compound, space group, functional, mean electron mass [m_e]
MgCd3S2TeSe, "Pm, no. 6", r2SCAN meta-GGA, 0.16
SrNiTeO6, P312, revTPSS, 2.11